Compound & Symmetry & System & Theory & Volume [Å³ per atom] \\
\hline
AuSc$_{2}$Hf & P4/mmm, No. 123 & - & HSE06 hybrid DFT & 21.7 \\
infinite-layer CuSrO$_{2}$ & P4/mmm, No. 123 & +2.4% uniaxial strain along [110] & LAK & 13.8 \\
Ba2La2O2Se3 & C2/m & - & DFT (PBEsol) & 26.8 \\
CuPt-ordered GaAlAs2 & R3m & - & r2SCAN meta-GGA & 22.8 \\
pyrite-type GeN$_{2}$ & Pa$\bar{3}$, No. 205 & +1% biaxial strain in the (001) plane & r2SCAN+D3(BJ) & 8.6 \\
Li$_{3}$Te & Pm$\bar{3}$m, No. 221 & - & HISS+SOC & 18.2 \\
InIrCa$_{2}$N & P4/mmm, No. 123 & - & DFT (PBEsol) & 19.3 \\
Mo$_{2}$AlTlO$_{8}$ & P$\bar{3}$m1, No. 164 & - & vdW-DF2 & 17.5 \\
HgZn3Se2Te2 & Cm & - & DFT (PBEsol) & 26.6 \\
Ti2Al3 & Fdd2 & - & DFT (PBEsol) & 15.8 \\
In2STeSe & Cc & - & r2SCAN meta-GGA & 31.5 \\
Cu$_{3}$TlSeS & C2/m, No. 12 & - & HISS & 19.5 \\